Simulation summary

| crystal | system | method | remark | adsorption energy before reaction (negative if bound) [eV] | reaction energy (from the separated reactants to the separated products) [eV] | reaction energy (from the separated reactants to the adsorbed products, before desorption) [eV] | desorption energy of the gaseous product [eV] |
|---|---|---|---|---|---|---|---|
| H/Si(110) | reaction SnCl4(g) + H* → SnCl3* + HCl(g) (exchange with a surface group; the two bonds swap partners) at a surface Si atom, 1.25 nm² cell | HSE06-D3(BJ)//r2SCAN+rVV10 with a CCSD(T) cluster correction | not checked against measurements | -0.42 | -0.20 | -0.45 | 0.25 |